## clean m-HfO2(-111), surface Hf atom (bonded to 5 O, and to F of the adsorbate; 1.2 Å below the adsorbate-free surface's top heavy atom) beside reacted WF6 (split into F5W (on Hf and O) and F (on Hf)), coverage 0.76 per nm²
r2SCAN ΔSCF on r2SCAN+rVV10 geometries results
remark: its lab check passed, but had no case like this; its calibration, in a metal, may not carry over; other products may be lower; less sure for a transition metal in a compound
binding energy E_b of the hafnium 4f7/2 level with respect to the vacuum level of the surface without adsorbates (calibrated to one measured line): 21.99 eV